First-principles data

* dissociation of adsorbed CH3CH(CH3)NCHCHNC(CH2)CH3 into CH3C(CH2)NCHCHNC(CH3)CH3* and H* on Al-terminated NiAl(100): RPBE//rev-vdW-DF2 (remark: not checked against measurements) reaction energy (each species adsorbed separately) -0.05 eV
* amorphous gallium-zinc oxide (1:1 Ga:Zn), Ga atom (neighbours O at 1.79, 1.85, 1.86 and 1.94 Å; nearest metal Zn at 3.01 Å), pristine, quenched model 6: HSE06 ΔSCF on r2SCAN geometries (remark: not checked against measurements; a learned potential made the glass) core-level Ga 2p binding-energy shift (relative to its element's mean in the defect-free film) -0.06 eV
* a free-standing (101) film of 6 cation layers cut from tetragonal (P42/nmc) ZrO2, indexed on a 3.6 × 3.6 × 5.2 Å cell, bare, doped with 2 In for Zr and 1 O vacancy per 45 Å² cell, dopants in the outermost cation layer: PBEsol on r2SCAN+rVV10 geometries (remark: not checked against measurements) solution energy (taking up bixbyite In2O3 and giving off monoclinic ZrO2) 0.091 eV per In, change on doping in the vacuum-level step (face near the dopants minus far face) -0.09 eV
* shorted FeCAP made of (001)-oriented Pca21 HfO2 and (0001)-oriented, boron-terminated ZrB2 electrodes, 8-cation-layer monodomain film, abrupt interfaces, AlB2-type ZrB2 electrodes strained to match, cubic fluorite as the polarization reference: TASK on r2SCAN+rVV10 geometries (remark: the same calculation in HSE06 missed its lab check) hole barrier (interface that the polarization points toward) 1.87 eV